Simulation summary

crystal; symmetry; theory; result
PrAuSn; P63/mmc; DFT (r2SCAN); "σ_abs/V for a small spherical nanoparticle in water at λ = 400–700 nm 18 μm²/μm³; σ_abs/V for a small spherical nanoparticle in water at λ = 700–1350 nm 5.3 μm²/μm³"
tetragonal CrAcO4; I41/amd, #141; r2SCAN+U shifted to the HSE06 gap; "refractive index at 589 nm (E ⊥ c) 2.00; real part of the refractive index for E ∥ c at 589 nm 2.13"
monoclinic Y2TmTl3S6; C2/m, #12; r2SCAN+rVV10; splitting of the top two valence bands 1.04 eV
tetragonal CuPt5Pd2; I4/mmm, #139; DFT (r2SCAN); avg. Im ε_inter for λ from 800 to 2500 nm 73